Computed values

Calculations on GaAlAsBi [No. 24] with r2SCAN yield a formation energy of -0.2 eV/atom.
Calculations on a nanosheet of GeBiGaSe4 with r2SCAN yield an electron affinity of 4.8 eV.
With PBEsol, we obtain for TiOHCl [No. 25] (-1.6% biaxial strain in the (001) plane) a lattice constant a of 2.917 Å, a lattice constant b of 2.940 Å, a lattice constant c of 5.474 Å, a density of 3.549 g/cm³, a mean distance to the nearest neighbour of 1.635 Å and a shortest distance from H to its first shell of neighbours of 0.996 Å.
Calculations on GeSSe [No. 156] with LDA yield a formation energy of -0.2 eV/atom.